DFT results

1. C on Si's site near the interface of nitrided SiO2 on 4H-SiC(11-20), on the 4H-SiC side, 3.7 Å from interface 2, site with 4 C nearest neighbors: TASK (remark: one site in one model; shallow levels aren't counted) stable charge state at the VBM of 4H-SiC 0.00 e, stable charge state at the CBM of 4H-SiC -1 e